DFT results

compound & symmetry & system & method & remark & result \\
\hline
amorphous InGaZnO4 & - & In atom (bonded to 5 O; 3.03 Å from the defect) at an O vacancy holding one H (charge -1; as H on metal; the missing O was bonded to 2 In and 1 Ga; nearest metals Ga at 2.1 Å, Ga at 2.3 Å, In at 2.6 Å, In at 2.8 Å and In at 3.5 Å) & DFT-r2SCAN & such values missed their lab check, which had only other elements; a learned potential made the glass; it may ionize in a larger cell; metals trap two of the electrons, and in HSE06 such forms are almost never as stable as charge +1 & ¹¹⁵In quadrupolar coupling constant C_Q 100 MHz; asymmetry η$_Q$ of the quadrupole coupling tensor 0.49 \\
amorphous indium gallium zinc oxide with an atomic ratio of In:Ga:Zn = 2:2:1 & - & O atom (bonded to 4 In; 3.74 Å from the defect) at interstitial H (charge +1; as a hydroxyl; nearest metals Zn at 2.5 Å, Zn at 2.6 Å, Ga at 2.7 Å, In at 2.7 Å and In at 2.9 Å) & DFT-r2SCAN & not checked against measurements; a learned potential made the glass; without the cell's charged background, about 0.2 eV higher per unit of positive charge; with the core hole its sign may differ & initial-state contribution to the O 1s binding energy shift from the average over O atoms in the defect-free film 0.83 eV; O 1s binding energy shift in the initial-state approximation, relative to the same atom without the defect 0.18 eV \\
SiH2(NEt2)2 adsorbed on hydroxylated hexagonal La2O3(0001), with 10.0 OH per nm² & - & molecularly adsorbed at 0.83 per nm² & r²SCAN+rVV10 & not checked against measurements; one of several forms of this termination; the surface is metastable, as it has a lower form; a bond of the surface opens & adsorbate binding energy E$_b$ (more negative = stronger binding) -1.45 eV \\
gas-phase reaction PtMe2(cod) + NH3 → PtMe(NH2)(cod) + CH4 & - & cod: 1,5-cyclooctadiene & ωB97M(2)//PBE0-D3(BJ) & not checked against measurements & enthalpy change of the reaction at 298 K -17.0 kJ/mol \\
the aqueous oxidation of the Si-Si bond of Si(OH)3-SiH3 (a cluster model of silicon) by H2O2 & - & 3 further explicit waters, etchant at 1 mol/L, multistep oxidation & r²SCAN-D4/SMD//B3LYP-D4 & this method missed its lab check; in ωB97M-V/SMD it lies below a neighboring minimum, so is no barrier from that side & Gibbs free energy of the first transition state (Si-O bond formation and H transfer) relative to the separated reactants at 25 °C 57.4 kJ/mol; Gibbs free energy of the second transition state (H transfer) relative to the separated reactants at 25 °C 46.2 kJ/mol \\
diamond cubic Si & Fd-3m & vacancy of Si next to a vacancy of Si, net spin 0 μB at charge 0 and 1 μB at charge -1 & DD-r²SCAN & may be a broken-symmetry spin state; the spin is unsure; from an extrapolated curve; such barriers missed their lab check, and real ones can be far lower & classical h⁺ capture barrier (CCD curve crossing, q$_{initial}$ = -1) 0.51 eV \\
the reaction cyclo[CH2CH2CH2CHCH2CH2CHCH]* → cod* + H* on Rh(111) & - & cod: 1,5-cyclooctadiene & RPBE//rev-vdW-DF2 & - & intrinsic activation energy of the surface step, from the adsorbed reactant 0.43 eV \\
the aqueous cleavage of the Si-N bond of Si(NH2)2F-NHSiH3 (a cluster model of silicon nitride) by acid hydrolysis with H3O⁺ & - & 1 further explicit water, etchant at 1 mol/L, associative path & r²SCAN-D4/SMD//B3LYP-D4 & this method missed its lab check; with so few waters the separated reactants lie too high, so the etchant seems too reactive & Gibbs free energy change for forming the third intermediate (adduct) from the isolated reactants at 25 °C -117.1 kJ/mol; G$_{rel}$ of the 4th TS (Si–N bond-breaking step, 25 °C, separated reactants as reference) -100.4 kJ/mol; relative Gibbs energy of the post-reaction complex (25 °C, separated reactants as zero) -132.8 kJ/mol \\
(101)-oriented α-cristobalite SiO$_2$ with surface concentrations of 2.4 × 10¹⁴ OSi(CH3)3/cm² and 2.4 × 10¹⁴ OH/cm² & - & O atom (in O2; bonded to O, and to C of the surface; accepting an H bond from O) of reacted O2 (turned into CH3O2 (with CH3 from the slab, on Si)), surface coverage 0.61 nm⁻² & HSE06 ΔSCF on r²SCAN+rVV10 geometries & its lab check passed, but had no case like this; one of several forms of this termination; other products may be lower; less sure, as electrons probably drifted into a level that the hole pulls down & E$_B$(O 1s) (adsorbate-free surface E$_{vac}$ = 0, calibrated to one experimental line) 539.08 eV; O 1s binding energy shift relative to the substrate peak 1.85 eV \\
polar dissociation of an isolated Fe(CO)$_3$(NH$_3$) molecule to Fe(CO)$_3$⁻ and NH$_3$⁺ by electron impact & - & - & PBE0-D3(BJ)//ωB97X-D3(BJ) & not checked against measurements; a ground state's spin is unsure & reaction threshold energy from thermochemistry at 0 K 9.68 eV \\
HfO$_2$($\bar{1}$11) (monoclinic, clean surface) & - & N atom (bonded to 2 C and Hf; one of 2 alike) of intact adsorbed Hf(NMe2)4, surface coverage 0.76 nm⁻² & HSE06 ΔSCF on r²SCAN+rVV10 geometries & its lab check passed, but had no case like this & E$_B$(N 1s) (adsorbate-free surface E$_{vac}$ = 0, calibrated to one experimental line) 402.36 eV \\
amorphous In-Ga oxide (In:Ga = 1:1) & - & O atom (neighbours Ga at 1.84 Å (which has 4 O), Ga at 1.86 Å (4 O), In at 2.17 Å (5 O)), defect-free, quenched sample 3, 1 eV broadening, energy scale calibrated to ZnO's measured peak & r²SCAN with a full core hole & not checked against measurements; a learned potential made the glass & height of the only peak in the O K-edge absorption cross-section 1.19 Mb \\
iodine–lutetium neutral-atom pair in isolation & - & μ < 0 if Lu is δ−, lowest-energy electronic solution found & scalar-relativistic r²SCAN & - & dipole moment μ at an interatomic distance of 1.5 Å 0.64 D; dipole moment μ at an interatomic distance of 1.6 Å 1.57 D; dipole moment μ at an interatomic distance of 1.8 Å 1.77 D; dipole moment μ at an interatomic distance of 2 Å 1.22 D; dipole moment μ at an interatomic distance of 2.2 Å 0.96 D; dipole moment μ at an interatomic distance of 2.4 Å 1.18 D \\
corundum (Al$_2$O$_3$) & - & Cu interstitial defect (Cu$_{i}$), charge +3, spin 1, about S6 symmetry, nucleus: O with 4 Al at 1.91 to 2.12 Å and 1 Cu at 1.92 Å, 1.92 Å from the atom with the most spin, mean of 6 alike & PBEsol on HSE06 geometries & - & ¹⁷O isotropic hyperfine coupling constant -14.9 MHz; ¹⁷O axial hyperfine parameter b with A∥ = a + 2b -14.4 MHz; e²qQ/h for ¹⁷O -3.38 MHz; spin density integrated over the atom's Voronoi cell 0.163 electrons \\
AlRu & Pm$\bar{3}$m & self-supporting film (orientation (110), thickness 0.63 nm), 3 monolayers & DFT-r2SCAN & not checked against measurements & energy per atom relative to the bulk crystal at 0 K 0.632 eV/atom; (E − E$_{bulk}$)/A at 0 K (A the nominal surface area) 2.41 J m⁻² \\
reaction MoO2(acac)2* + O* → MoO2(acac)* + CH3C(O)2CHC(CH3)O* on Mo(110) & - & acac: acetylacetonate & optB88-vdW//rev-vdW-DF2 & the same calculation in rev-vdW-DF2 missed its lab check; the saddle has no imaginary mode on a rigid slab & E$_{TS}$ − E$_{IS}$, with the reactants adsorbed separately as the initial state 1.65 eV \\
amorphous indium gallium zinc oxide with an atomic ratio of In:Ga:Zn = 4:2:3 & - & O atom (bonded to 3 In and 1 Ga; 3.40 Å from the defect) at an O vacancy holding one H (charge -1; as H on metal; the missing O was bonded to 1 In, 1 Ga and 2 Zn; nearest metals In at 1.4 Å, In at 2.1 Å, In at 2.1 Å, Zn at 3.0 Å and Ga at 3.4 Å) & LAK on r²SCAN geometries & such values missed their lab check; a learned potential made the glass; metals trap two of the electrons, and in HSE06 such forms are almost never as stable as charge +1; the sign means little, as η is near 1 & ¹⁷O NMR quadrupolar coupling parameter C_Q -1.38 MHz \\
the aqueous equilibrium [VO2(H2O)4]⁺ ⇌ [VO(OH)3] + 2 H2O + H⁺ & - & - & LC-ωPBE-D3(BJ)/SMD//B3LYP-D4 with no outer waters and a literature proton hydration energy & the same calculation in ωB97M-V/SMD missed its lab check; the method's mean absolute error on like measurements is 4.1 log units & ionisation constant pKa at 25 °C -8.9 \\
the aqueous cleavage of the Si-F bond of SiF3-F by NH3 & - & 3 further explicit waters, etchant at 1 mol/L, associative path & ωB97M-V/C-PCM//B3LYP-D4 & this method missed its lab check & relative Gibbs energy of the pre-reactive complex (25 °C, separated reactants as zero) 37.6 kJ/mol; relative Gibbs energy of intermediate 1 (adduct, 25 °C, separated reactants = 0) -63.5 kJ/mol; Gibbs free energy of TS2 (2 H transfers) relative to the separated reactants at 25 °C -10.1 kJ/mol; G$_{rel}$ of intermediate 2 (adduct, 25 °C, reference: reactants at infinite separation) -11.2 kJ/mol; free energy of the Si–N bond-forming transition state TS3 relative to the isolated reactants at 25 °C 16.0 kJ/mol; Gibbs free energy change for forming the third intermediate (adduct) from the isolated reactants at 25 °C -45.1 kJ/mol \\
wurtzite-structure Al$_{0.75}$Sc$_{0.25}$N containing 8.33 at.% zinc and 8.33 at.% titanium relative to total cations & - & zero stress, one Al$_{28}$Sc$_{12}$Ti$_4$Zn$_4$N$_{48}$ special quasirandom structure (SQS) & r²SCAN+rVV10 & - & volume/cation 22.97 Å3; c/a 1.537; mean u parameter 0.3936 \\
gaseous LaCp2⁻ & - & singlet, anion of: bis(cyclopentadienyl)lanthanum & PBE0-D3(BJ)//ωB97X-D3(BJ) & a ground state's spin is unsure & electronic energy of the triplet state with respect to the singlet state 0.02 eV \\
bare C54-TiSi$_2$(001) slab & - & reaction MoCl5 → MoCl4* + Cl* at a full inhibitor layer of aniline (bound by aniline → C6H6N* + H*; 4.5 per nm²), A = 1.57 nm², P = 10 Pa & transition-state theory on r²SCAN+rVV10 & not checked against measurements; from a constrained structure, not a true saddle; other bonds change too; the adsorbed precursor is ionized, so this holds only at about one per cell; the inhibitors move aside, over an unknown barrier; the product can fall back, so it assumes a further step that takes 1 s; the slab has a lower form; the top may be a constrained point on the way into the layer; with estimated vibrations & log10 of net reaction events per site per second at 250 °C, disregarding competing reactions -16.0; log10 of net reaction events per site per second at 400 °C, disregarding competing reactions -12.8; log10 of net reaction events per site per second at 550 °C, disregarding competing reactions -12.7 \\
tetragonal (P42/nmc) HfO2 with Y on 6.25% of the cation sites and compensating vacancies on 1.56% of the O sites, with the dopants filling adjacent cation planes in turn, normal to the polar phase's c axis & - & stress-free, Hf30Y2O63 cell & r²SCAN+rVV10 & not checked against measurements; the cell is held, and may deform if free & ε$_∞$ (mean) 4.70 \\
hydroxylated β-Ga$_2$O$_3$(010) (5.8 terminal OH/nm², 5.8 bridging OH/nm²) & - & Ga atom (in C2H6Ga; bonded to 2 C, and to 2 O of the surface) of the adsorbed product of the step O-H* + GaMe3 → O-GaMe2* + CH4, surface coverage 0.73 nm⁻² & HSE06 ΔSCF on r²SCAN+rVV10 geometries & its lab check passed, but had no case like this; its calibration, in a metal, may not carry over; the product may have lower forms & E$_B$(Ga 2p3/2) (adsorbate-free surface E$_{vac}$ = 0, calibrated to one experimental line) 1122.29 eV \\
gaseous Zr(OEt)3 & - & name: triethoxozirconium & B2GP-PLYP-D3(BJ)//ωB97X-D3(BJ) & not checked against measurements & vertical ionisation energy (VIE) 5.90 eV; adiabatic ionization energy 5.67 eV; VEA 0.25 eV; adiabatic electron affinity (EA_a) 0.30 eV; VDE of the anion 0.32 eV \\
gas-phase reaction SiH3(NiPr2) + H2O → SiH2(NiPr2)(OH) + H2 & - & - & ωB97M(2)//PBE0-D3(BJ) & not checked against measurements; the barrier from the reactants' complex may be much higher & enthalpy of activation at 298 K (one step, relative to separated reactants) 137.5 kJ/mol \\
fluorinated monoclinic HfO$_2$($\bar{1}$11) surface at a F coverage of 18.3 nm⁻² & - & reaction HfBr3* + F* + SiBr4(g) → HfBr4* + SiFBr3(g) at a top Hf atom (originally bonded to already come out onto the surface, 6.3 Å from its site, and has 6 F), reconstructed surface, 1.31 nm² cell & RPBE//r²SCAN+rVV10 & not checked against measurements; a state may be metastable; the surface has many rebuilt forms, and lower ones may exist; the surface is metastable, as it has a lower form & reaction energy of ligand uptake 0.22 eV \\
gas-phase dissociation ZnEt2(NCMe)⁺ → ZnEt(NCMe)⁺ + C2H5 & - & NCMe: acetonitrile & ωB97M-V//ωB97X-D3(BJ) & not checked against measurements & 0 K dissociation energy 0.58 eV \\
wurtzite GaN with Sr on 12.5% of the cation sites and Ti on 12.5% of the cation sites & - & stress-free, one quasi-random Ga36Sr6Ti6N48 cell & r²SCAN+rVV10 & - & volume/cation 24.79 Å3; c/a 1.601; mean u parameter 0.3812 \\
monoclinic ZrO2 & P21/c & N on O's site, on the 4e site with 3 Zr + 1 O neighbours at a mean 2.21 Å & DD-RSH-CAM & - & nearest-neighbour N–Zr distance, charge state -1 1.99 Å; off-center displacement of N (charge state -1) 0.01 Å \\
NiSi (102) & Pnma & outer planes as cut: Ni/Ni/Si/Ni at depths of 0.0/0.6/1.2/1.3 Å, axes: 5.2 × 3.4 × 5.6 Å & rev-vdW-DF2 & not checked against measurements & γ$_{surf}$ (at mid-range chemical potentials) 2.28 J m⁻²; γ$_{surf}$ (Si-poor limit) 2.21 J m⁻²; γ$_{surf}$ (Si-rich limit) 2.36 J m⁻² \\
hydrogen interstitial defect in a-In-Ga-O, In/Ga = 3/1 & - & 180-atom supercell, sample 7 & HISS + transition-state theory with r²SCAN prefactors & a learned potential made the glass; the activation energy is too high, to judge by measurements; the highest saddle's energy is only estimated & E$_a$ from an Arrhenius fit of the defect diffusivity over 100–400 °C, charge state +1 1.20 eV; log10 D$_0$ (cm²/s), q = +1, 100–400 °C -1.4 \\